Simulation summary

ZrTiSi$_2$ [P2$_1$/m], neutral vacancy on the Ti sublattice, 32-atom simulation cell
functional: r2SCAN
near-Fermi-level density of states (DOS, window half-width ≈ 0.4 eV): 0.414 states/eV per atom